First-principles data

According to HSE06+BSE, tetragonal Ga2 Ge1 N4 Zn1 (space group I-42m, #121) (biaxially strained by +1.5% in the (001) plane) has a n at 589 nm including e–h interaction of 2.453.

According to MACE-MPA-0 (machine-learned potential), trigonal B1 In3 N3 P1 (space group P3m1, #156) (biaxially strained by -1% in the (11-20) plane) (remark: without LO-TO splitting) has a top zone-centre optical mode of 747 cm⁻¹.

At the LDA level, YTiF6 (space group Fm-3m) shows a magnetic moment per atom of 0.12 Bohr magnetons per atom.

At the GGA-PBEsol level, trigonal Al4 In2 P5 Sb1 (space group P3m1, #156) shows a mean atomic volume of 23.4 Å³/atom.